Ga6 In1 P7 (space group R3m), lead on the gallium site (site 1 of 6), 1 in 18; DFT (LDA) (remark: doubtful); net spin moment of the cell: 0.087 μB; largest spin moment on one atom: 0.009 μB
gallium monosulfide (space group R-3m), cobalt on the sulfur site, 1 in 14; r2SCAN+rVV10; substitution energy: 4.59 eV
Ga6PAs5 (space group C2), neutral Cu interstitial, 36-atom cell; DFT (r2SCAN); calculated widest gap near the Fermi level: 1.064 eV; calculated gap between filled and empty levels: 0.000 eV
Bi1 La4 Sb2 Te1 (space group P-1); PET-OMat-S (machine-learned potential); volume: 35.3 Å³ per atom
Pt2 Si3 (space group P63/mmc); hybrid DFT (HSE06); density of states within about 0.4 eV of the Fermi level: 0.193 states/eV per atom
C15 YbCo2, aluminum on the cobalt site, 1 in 16; DFT (r2SCAN) (remark: 4f moments left out); density of states within about 0.4 eV of the Fermi level: 0.758 states/eV per atom; spin polarisation near the Fermi level: -69.14 %; net spin moment of the cell: 18.89 μB; largest spin moment on one atom: 1.593 μB
Ba1 Ge2 Ni1 Sn1 (space group I4mm), platinum on the nickel site, 1 in 5; BEEF-vdW; density of states within about 0.4 eV of the Fermi level: 0.416 states/eV per atom
Ca2 Pd1 Pt3 Zn4 (space group P-4m2), gold on the zinc site (site 2 of 3), 1 in 16; r2SCAN+D3(BJ); substitution energy: 0.61 eV
Au2 Ba1 Ga2 Hf1 (space group P-6m2); DFT (PBEsol); bulk modulus: 82 GPa
(010) Al2 Ga1 In1 P2 Sb2 surface (space group Cm), 4.1 Å film; PBEsol+D3(BJ) (remark: doubtful: it includes the strain energy of another functional's geometry); surface energy: 0.70 J/m²
zirconium orthogermanate (space group I41/a), nickel on the germanium site, 1 in 4; hybrid DFT (HSE06); calculated widest gap near the Fermi level: 2.533 eV; calculated gap between filled and empty levels: 0.687 eV; net spin moment of the cell: 4 μB; largest spin moment on one atom: 2.192 μB
Ge3 Si5 Sn4 (space group Pm); rev-vdW-DF2; calculated gap between filled and empty levels: 0.000 eV
Ba2 C1 I2 N2 (space group C2/m), neutral barium vacancy, 28-atom cell, from the pure elements; hybrid DFT (HSE06) (remark: doubtful: it includes the strain energy of another functional's geometry); formation energy: 7.41 eV
N12 Nb7 Ta1 (space group Pm); GAM (remark: doubtful: the cells may differ in a second way, such as a distortion that only some of them made, so their differences needn't come from the stated change); density of states within about 0.4 eV of the Fermi level: 0.300 states/eV per atom
Ag7Au (space group P-1); DFT (PBEsol); density of states within about 0.4 eV of the Fermi level: 0.257 states/eV per atom
(110) Ca1 Sr3 Zn2 surface (space group P4/mmm), 10.9 Å film; DFT (r2SCAN); density of states within about 0.2 eV of the Fermi level: 0.933 states/eV per atom